{"compound": "amorphous InGaZnO4 (cooled at 270 K/ps)", "system": "O atom (of a hydroxyl; neighbours Ga at 1.94 Å (which has 5 O), Zn at 2.05 Å (5 O); H at 0.967 Å; 0.97 Å from the defect) at interstitial H (charge -1; as a hydroxyl; nearest metals Zn at 2.4 Å, Ga at 2.4 Å, Ga at 2.8 Å, Ga at 3.4 Å and Ga at 3.6 Å)", "method": "HSE06 ΔSCF on r2SCAN geometries", "remark": "a learned potential made the glass; metals trap two of the electrons, and in HSE06 such forms are almost never as stable as charge +1; includes a lasting rearrangement of the glass; without the cell's charged background, about 0.2 eV higher per unit of positive charge", "core-level O 1s binding-energy shift (relative to its element's mean in the defect-free film) [eV]": 0.98}
{"compound": "α-cristobalite SiO2(101) surface with 4.9 single silanol groups per nm²", "system": "O atom (in C9H17HfN2O3; bonded to C and O) of the adsorbed product of the step O-Hf(C5H5)(NMe2)2* + O3 → O-Hf(NMe2)2(C5H5O3)* (earlier: HfCp(NMe2)3 binds at O-H and loses NMe2 as HNMe2), adsorbate coverage of 0.61 per nm²", "method": "HSE06 ΔSCF on r2SCAN+rVV10 geometries", "remark": "not checked against measurements; the product may have lower forms; less sure, as electrons probably drifted into a level that the hole pulls down", "core-level O 1s binding-energy shift (relative to O bonded to O in gaseous O3) [eV]": -2.68}